DFT results

Crystal; Symmetry; Case; Method; Energy relative to the unstrained cell [meV/atom]; Uniaxial stress, positive in tension [GPa]
Ti2RuFeO6; R3; -0.75% uniaxial strain along [11-20]; PET-MAD-S 1.6 (machine-learned potential); 0.176; -0.990